Calculated properties

Task: estimate the ωB97X-D3(BJ) result for gaseous InOBr (name: bromooxoindium).
Answer: harmonic normal-mode frequency no. 1 of 4 counted from the lowest 124 cm⁻¹, harmonic normal-mode frequency no. 2 of 4 counted from the lowest 125 cm⁻¹, harmonic normal-mode frequency no. 3 of 4 counted from the lowest 287 cm⁻¹ and harmonic normal-mode frequency no. 4 of 4 counted from the lowest 826 cm⁻¹

Task: estimate the PBEsol at r²SCAN's lattice result for a substitutional B atom next to a substitutional Sn atom in c-Si (charge -1, C3v symmetry, local vibrational mode: the 2nd highest of 2).
Answer: harmonic wavenumber for a supercell of 64 lattice sites with single-k-point sampling 537 cm⁻¹

Q: What does DFT-PBEsol give for the band of the symmetric Si-Cl stretch of Cl bonded to Si (mixed with the motion of the slab's own bonds; skeletal bend at Si bonded to three Cl and O; one mode per cell) at the reacting site after the step O-H* + SiCl4 → O-SiCl3* + HCl on a-SiO2 (4.1 OH/nm²) (1.5 nm² cell) (remark: such values missed their lab check in r2SCAN+rVV10; one small patch, and a learned potential made the glass; the product may have lower forms; less sure, as it couples to atoms that were held)?
A: The ω_harm is 442 cm⁻¹.

Task: estimate the PBEsol at r²SCAN's lattice result for P on Hf's site in monoclinic HfO2 (P21/c) (charge +1, C1 symmetry, local vibrational mode: the highest of 4) (remark: its lab check passed, but had no case like this).
Answer: harmonic vibrational wavenumber 997 cm⁻¹

Task: estimate the HSE06 at r²SCAN's lattice result for Al substituting for In next to H in an interstitial position in c-In2O3 (charge +1, C1 symmetry, local vibrational mode: the 2nd highest of 4, a bend or wag of H across its bond to O).
Answer: harmonic vibrational wavenumber 985 cm⁻¹

Q: What does r²SCAN+rVV10 give for the band of the bend of NH bonded to Al and Hf (the lower in wavenumber of 2 such; one mode per cell) at the reacting site after the step N-H* + HfCl4 → N-HfCl3* + HCl on (NH2 + H)/AlN(10-10) at full coverage (one NH2 atop each surface Al, one H atop each surface N) (0.9 nm² cell) (remark: noisy force constants; the product may have lower forms)?
A: The ω_harm is 754 cm⁻¹.

Q: What does DFT-PBEsol give for the band of the bend of NH bonded to two Si (mixed with the torsion of OH bonded to Si; bend of OH bonded to Si; the lower in wavenumber of 2 such; 9 modes per cell) on β-Si3N4(0001) surface terminated with 6.0 OH and 6.0 NH per nm² (1.5 nm² cell) (remark: such values missed their lab check in r2SCAN+rVV10)?
A: The intensity-weighted band centre (harmonic) is 850 cm⁻¹.

Task: estimate the HSE06 at r²SCAN's lattice result for C substituting for Al next to H in an interstitial position in sapphire (Al2O3) (charge 0, C3 symmetry, local vibrational mode: the 3rd highest of 4) (remark: its lab check passed, but had no case like this).
Answer: harmonic vibrational wavenumber 1045 cm⁻¹

Q: What does DFT-PBEsol give for the band of the Si-H stretch of SiH bonded to three C (2 modes per cell) at the reacting site before the step H* + H* → H2(g) (at two neighbouring atoms of a step's edge (Si-H and Si-H); with very narrow terraces) on H-covered 4H-SiC(000-1) with bilayer steps (2.6 nm² cell)?
A: The intensity-weighted band centre (harmonic) is 2064 cm⁻¹.

Task: estimate the ωB97X-D3(BJ) result for gaseous B(SH)⁺ (doublet, cation of: (sulfanyl)boron).
Answer: harmonic normal-mode frequency no. 1 of 3 counted from the lowest 630 cm⁻¹, harmonic normal-mode frequency no. 2 of 3 counted from the lowest 1023 cm⁻¹ and harmonic normal-mode frequency no. 3 of 3 counted from the lowest 2582 cm⁻¹

Task: estimate the ωB97X-D3(BJ) result for gaseous Hf(O)H (name: hydridooxohafnium).
Answer: harmonic normal-mode frequency no. 1 of 3 counted from the lowest 519 cm⁻¹, harmonic normal-mode frequency no. 2 of 3 counted from the lowest 976 cm⁻¹ and harmonic normal-mode frequency no. 3 of 3 counted from the lowest 1685 cm⁻¹

Task: estimate the r²SCAN+rVV10 result for the band of the rock of CH3 bonded to C (mixed with the C-C stretch of CH3 bonded to C; the 3rd highest in wavenumber of 3 such; 3 modes per cell) at the reacting site after the step AsH2C(CH3)3(g) → AsHC(CH3)3* + H* (at two bonded surface atoms (bare Al and bare As)) on clean AlAs(110) (1.4 nm² cell) (remark: the product may have lower forms).
Answer: intensity-weighted band centre (harmonic) 952 cm⁻¹ and vibrational wavenumber in the harmonic approximation with hydrogen exchanged for deuterium 738 cm⁻¹

Task: estimate the ωB97X-D3(BJ) result for gaseous SnFCl⁻ (doublet, anion of: chlorofluorotin).
Answer: harmonic normal-mode frequency no. 1 of 3 counted from the lowest 133 cm⁻¹, harmonic normal-mode frequency no. 2 of 3 counted from the lowest 271 cm⁻¹ and harmonic normal-mode frequency no. 3 of 3 counted from the lowest 484 cm⁻¹

Task: estimate the ωB97X-D3(BJ) result for gaseous WOF2⁺ (doublet, cation of: difluorooxotungsten).
Answer: harmonic normal-mode frequency no. 1 of 6 counted from the lowest 120 cm⁻¹, harmonic normal-mode frequency no. 2 of 6 counted from the lowest 202 cm⁻¹, harmonic normal-mode frequency no. 3 of 6 counted from the lowest 292 cm⁻¹, harmonic normal-mode frequency no. 4 of 6 counted from the lowest 787 cm⁻¹, harmonic normal-mode frequency no. 5 of 6 counted from the lowest 802 cm⁻¹ and harmonic normal-mode frequency no. 6 of 6 counted from the lowest 1160 cm⁻¹

Task: estimate the RPBE at r²SCAN's lattice result for Sr substituting for Hf next to H in an interstitial position in hafnium zirconium oxide HfZrO4 (Pc, No. 7) (polar orthorhombic phase, Hf and Zr in alternate (001) planes, charge -3, C1 symmetry, local vibrational mode: the 2nd highest of 3).
Answer: harmonic vibrational wavenumber 1248 cm⁻¹

Task: estimate the DFT-PBEsol result for the band of the Ti-F stretch of F bonded to Ti (one mode per cell) on fluorinated anatase TiO2(101), with 5.2 terminal F and 5.2 bridging F per nm² (1.2 nm² cell) (remark: such values missed their lab check in r2SCAN+rVV10).
Answer: ω_harm 773 cm⁻¹